PBE0-D3(BJ)/SMD//B3LYP-D4 gives the aqueous cleavage of the Si-O bond of Si(OSiH3)2(OH)-OSiH3 (a cluster model of SiO2) by H3PO4 with H3O⁺ (3 further explicit waters, etchant at 1 mol/L, its parts already together, an alternative to the lowest path found, associative path) (remark: this method missed its lab check) a ΔG‡ at 25 °C (maximum rise in G from the reactants or any prior minimum) of 69.2 kJ/mol.

PBE0-D3(BJ)/SMD//B3LYP-D4 gives the aqueous cleavage of the Si-O bond of Si(OSiH3)3-OH (a cluster model of SiO2) by HF2⁻ with NH4⁺ (3 further explicit waters, etchant at 1 mol/L, its parts already together, associative path) (remark: this method missed its lab check) a ΔG‡ at 25 °C (maximum rise in G from the reactants or any prior minimum) of 55.5 kJ/mol and a decadic logarithm of the Eyring–Polanyi rate per bond in s⁻¹ at 25 °C with the pre-formed etchant complex at 1 mol dm⁻³ of 3.1.

PBE0-D3(BJ)/SMD//B3LYP-D4 predicts that the reaction in water in which H2O2, acting with HF, oxidizes the Si–Ge bond of Si(GeH3)(OH)2-GeH3 (a molecular model of SiGe) (3 extra explicit H2O, preassociated etchant at 1 mol/L, multistep oxidation) (remark: this method missed its lab check; ωB97M-V's barriers for Ge and SiGe are far above those from measured etch rates) has a ΔG‡ at 25 °C (maximum rise in G from the reactants or any prior minimum) of 77.9 kJ/mol and a decadic logarithm of the Eyring–Polanyi rate per bond in s⁻¹ at 25 °C with the pre-formed etchant complex at 1 mol dm⁻³ of -0.9.

LC-ωPBE-D3(BJ)/SMD//B3LYP-D4 gives the aqueous cleavage of the Ga-P bond of Ga(OH)2(H2O)-PH2 (a cluster model of GaP) by acid hydrolysis with H3O⁺ (2 further explicit waters, etchant at 1 mol/L, hydrolysis) (remark: this method missed its lab check; the metal has fewer neighbors than in many solids, so may react far more easily than its film; the metal may hold too few waters; ωB97M-V's barriers on metals are below measured ones) a ΔG‡ at 25 °C (maximum rise in G from the reactants or any prior minimum) of 55.5 kJ/mol and a log10 of the per-bond transition state theory rate in s⁻¹ at 25 °C in 1 M etchant of 3.1.

ωB97M-V/C-PCM//B3LYP-D4 predicts that OH⁻-mediated Hf–O bond scission in the HfO2 model cluster Hf(OH)3-OHf(OH)3 in water (explicit solvation by 2 extra waters, 1 molar etchant, hydrolytic mechanism) (remark: this method missed its lab check; the metal has fewer neighbors than in many solids, so may react far more easily than its film; the metal may hold too few waters; ωB97M-V's barriers on metals are below measured ones; forms with a further bridge, which can be much lower, were left out) has a ΔG‡ at 25 °C (maximum rise in G from the reactants or any prior minimum) of 78.7 kJ/mol and a log10 of the per-bond transition state theory rate in s⁻¹ at 25 °C in 1 M etchant of -1.0.

ωB97M-V/C-PCM//B3LYP-D4 predicts that HF-mediated Si–O bond scission in the SiO2 model cluster Si(OSiH3)F2-OSiH3 in water (4 additional explicit water molecules, 1 M etchant, associative pathway, not the lowest path found) (remark: this method missed its lab check) has a ΔG‡ at 25 °C (maximum rise in G from the reactants or any prior minimum) of 53.2 kJ/mol.

LC-ωPBE-D3(BJ)/SMD//B3LYP-D4 predicts that the wet-etch reaction in which aqueous OH⁻ breaks the Si-Si bond of silicon modeled as a SiH2(SiH3)-SiH3 cluster (associative attack at 1 molar etchant, with 3 more water molecules included explicitly) (remark: this method missed its lab check) has a ΔG‡ at 25 °C (maximum rise in G from the reactants or any prior minimum) of 72.1 kJ/mol and a log10 of the per-bond transition state theory rate in s⁻¹ at 25 °C in 1 M etchant of 0.2.

PBE0-D3(BJ)/SMD//B3LYP-D4 predicts that the cleavage of the Si–N bond of the silicon nitride cluster model Si(OH)3-NHSiH3 by HCl in aqueous solution (microsolvated by 3 additional H2O, c(preassociated etchant) = 1 mol/L, associative path) (remark: this method missed its lab check; ωB97M-V's Si-N barriers are far below those from measured etch rates) has a ΔG‡ at 25 °C (maximum rise in G from the reactants or any prior minimum) of 56.4 kJ/mol and a decadic logarithm of the Eyring–Polanyi rate per bond in s⁻¹ at 25 °C with the pre-formed etchant complex at 1 mol dm⁻³ of 2.9.

r²SCAN-D4/SMD//B3LYP-D4 gives acid hydrolysis of the Si–N bond in the silicon nitride cluster model Si(NHSiH3)F2-NHSiH3 by H3O⁺ in aqueous solution (associative attack at 1 molar etchant, with 3 more water molecules included explicitly) (remark: this method missed its lab check; ωB97M-V's Si-N barriers are far below those from measured etch rates) a ΔG‡ at 25 °C (maximum rise in G from the reactants or any prior minimum) of 58.1 kJ/mol and a log10 of the per-bond transition state theory rate in s⁻¹ at 25 °C in 1 M etchant of 2.6.

ωB97M-V/C-PCM//B3LYP-D4 gives HF2⁻-mediated Ge–Si bond scission in the SiGe model cluster Ge(SiH3)F2-SiH3 in water (associative attack at 1 molar etchant, with 3 more water molecules included explicitly) (remark: this method missed its lab check; B3LYP-D4 and ωB97M-V disagree, so the saddle may be misplaced; ωB97M-V's barriers for Ge and SiGe are far above those from measured etch rates) a ΔG‡ at 25 °C (maximum rise in G from the reactants or any prior minimum) of 149.1 kJ/mol and a log10 of the per-bond transition state theory rate in s⁻¹ at 25 °C in 1 M etchant of -13.3.

r²SCAN-D4/SMD//B3LYP-D4 gives the aqueous cleavage of the Si-O bond of Si(OH)3-OAs(OH)2 (a cluster model of arsenic-doped oxide) by water (helped by H3PO4) (3 additional explicit water molecules, 1 M etchant, associative pathway, not the lowest path found) (remark: this method missed its lab check) a ΔG‡ at 25 °C (maximum rise in G from the reactants or any prior minimum) of 70.9 kJ/mol.

r²SCAN-D4/SMD//B3LYP-D4 predicts that the aqueous cleavage of the Si-H bond of Si(AsH2)(SiH3)(OH)-H (a cluster model of silicon with arsenic) by OH⁻ (3 additional explicit water molecules, 1 M etchant, associative pathway, not the lowest path found) (remark: this method missed its lab check) has a ΔG‡ at 25 °C (maximum rise in G from the reactants or any prior minimum) of 53.5 kJ/mol.